Simulation summary

* BaPtAl2 (R3m), (11-20) surface, 6.5 Å film: PBEsol surface energy 0.95 J/m²
* (010) Ge$_2$In$_4$Sr$_3$ surface (C2/m, No. 12), 4.6-Å-thick slab: PBEsol work function 3.23 eV
* AgIn$_3$P$_2$Te$_2$ (P-4m2, No. 115), sulfur substitutional on phosphorus, substituted fraction x = 1/8: HSE06 substitution energy 0.34 eV
* CoPt2Ni3 (P-3m1), (10-10) surface, 9.1 Å film: HSE12s (remark: doubtful: it includes the strain energy of another functional's geometry) surface energy 1.60 J/m²
* Ti2MoAl3 (Cmmm): r2SCAN lattice constant a 4.067 Å, lattice constant b 10.91 Å, lattice constant c 4.217 Å, density 4.838 g/cm³, mean distance to the nearest neighbour 2.699 Å, shortest distance between two atoms 2.688 Å
* V3Se2S2 (Cm): RPA@PBEsol (remark: doubtful: it includes the strain energy of another functional's geometry) formation energy -1.03 eV per atom
* (100) Ni$_6$S$_2$Si surface (I4mm, No. 107), 6.9-Å-thick slab: r2SCAN density of states within about 0.2 eV of the Fermi level 0.732 states/eV per atom
* Ni$_2$P$_2$U (I4/mmm, No. 139), neutral nickel vacancy defect, 25-atom supercell: TM density of states within about 0.4 eV of the Fermi level 1.059 states/eV per atom, spin polarisation near the Fermi level 40.70 %, net spin moment of the cell 9.805 μB, largest spin moment on one atom 1.899 μB
* In2S3 (R-3c), Bi substituting for S, 1 in 18: PBEsol (remark: doubtful) substitution energy 2.47 eV
* Ge$_3$Ir$_2$Ti$_3$ (P-62m, No. 189): PBEsol density of states within about 0.2 eV of the Fermi level 0.739 states/eV per atom
* NbW$_7$ (P4/mmm, No. 123), chromium substitutional on niobium, substituted fraction x = 1/4: r2SCAN lattice constant a 4.485 Å, lattice constant c 6.342 Å, mean distance from the doped site to its 8 nearest neighbours 2.712 Å, change in volume per atom -1.068 %
* Al$_3$FeSi$_2$Y$_3$ (P-62m, No. 189), nickel substitutional on silicon, substituted fraction x = 1/6: PBEsol substitution energy 1.17 eV
* (100) Mo$_4$NbW surface (Cmm2, No. 35), 9.5-Å-thick slab: PBEsol density of states within about 0.2 eV of the Fermi level 0.846 states/eV per atom
* IrTi$_4$Zr (C2/m, No. 12): BEEF-vdW density of states within about 0.2 eV of the Fermi level 1.164 states/eV per atom
* Bi$_2$O$_2$Se (bismuth oxyselenide) (I4/mmm, No. 139), rhenium substitutional on bismuth, substituted fraction x = 1/18: r2SCAN (remark: doubtful: the result may have an error that comes from the set-up or the analysis) largest spin moment on one atom 1.037 μB
* As$_4$Ca$_2$Ni$_3$Pd (P-4m2, No. 115), neutral nickel vacancy defect (4-fold site), 30-atom supercell: r2SCAN mean outward shift of the defect site's first shell of neighbours 0.134 Å, largest shift of a host atom 0.153 Å
* AlCu$_5$Ni$_2$Pt$_2$ (C2, No. 5): EAM (force field) lowest optical phonon at the zone centre (negative if imaginary) 68.72 cm⁻¹
* PtNi2 (C2/m), (010) surface, 7.3 Å film: PBEsol work function 5.29 eV
* ZrIrSi, (100) film, about 13 Å thick: PBEsol density of states within about 0.2 eV of the Fermi level 0.668 states/eV per atom
* (0001) Sn$_2$V surface (P6$_2$22, No. 180), 12.1-Å-thick slab: LDA net magnetic moment 0.23 μB per atom
* AgCu$_2$Ni (R-3m, No. 166): r2SCAN elastic Debye temperature 335.4 K
* (11-20) Ga$_2$Tb surface (P6/mmm, No. 191), 4.2-Å-thick slab: r2SCAN (remark: doubtful: the cell isn't fully relaxed) work function 3.93 eV
* MnPt4PdAs (P4/mmm), neutral Pd interstitial, 28-atom cell: PBEsol density of states within about 0.4 eV of the Fermi level 0.428 states/eV per atom, spin polarisation near the Fermi level 34.28 %, net spin moment of the cell 17.27 μB, largest spin moment on one atom 3.990 μB
* CrGaPt$_6$ (P4/mmm, No. 123), neutral platinum vacancy defect (next to 4 Cr and 8 Pt), pure-element reservoirs, 32-atom supercell: r2SCAN formation energy 1.65 eV